1. AcCuTeO6 [P312], (11-20) surface, 5.2 Å slab: DFT (PBEsol) net spin moment 0.00 μ_B/atom
2. Mg2CdN2 [I4/mmm], (110) surface, 4.4 Å slab: r2SCAN+rVV10 ionisation energy 4.35 eV
3. HgMgZn2Te4 [Pm]: DSH calculated band gap 1.90 eV
4. SrBi2O6 [P-31m], Y-for-Sr substitution (Y(Sr)), 1 of 6 replaced: DFT (PBEsol) substitution energy E_sub -1.61 eV
5. GaSiO3 [P-31m], (11-20) surface, 9.4 Å film: LAK (remark: doubtful: it includes the strain energy of another functional's geometry) E_surf 1.24 J m-2
6. CsKS [P4/nmm], (100) surface, 15.1 Å slab: hybrid DFT (HSE06) ⟨dNN⟩ 3.184 Å, film thickness measured between the outermost atomic centers 13.39 Å, shortest nearest-neighbor distance 3.015 Å
7. TiTa6W5 [Immm], (001) surface, 6.8 Å slab: PET-OMat-S (machine-learned potential) E_surf 2.74 J m-2
8. TiCu6Al6 [C2/m], Pb-for-Al substitution (Pb(Al)) (site 2 of 3), 1 of 12 replaced: hybrid DFT (HSE06) (remark: doubtful: it includes the strain energy of another functional's geometry) substitution energy E_sub 1.67 eV